Calculations on Sc8AsP3Se4 in R-3m with r²SCAN+D3(BJ) (remark: doubtful: it includes the strain energy of another functional's geometry) yield a mixing energy relative to Sc2AsSe and Sc2PSe in the R-3m structure of 1.668 meV per atom. With r²SCAN+D3(BJ), we obtain for Sc8As3PSe4 in R-3m (remark: doubtful: it includes the strain energy of another functional's geometry) a mixing energy relative to Sc2AsSe and Sc2PSe in the R-3m structure of 1.538 meV per atom.